Simulation summary

Compound; Symmetry; Theory; Result
GaIrCaBa; R3m, No. 160; PBEsol; "C13 10.93 GPa; C33 21.36 GPa; C44 4.66 GPa; Poisson's ratio (Voigt–Reuss–Hill average) 0.357; isotropic aggregate VP 2.523 km/s; polycrystalline shear wave velocity 1.192 km/s"
Y7CoI12; R-3; PBEsol; "C13 8.27 GPa; C33 22.64 GPa; C44 12.65 GPa; Poisson's ratio (Voigt–Reuss–Hill average) 0.204"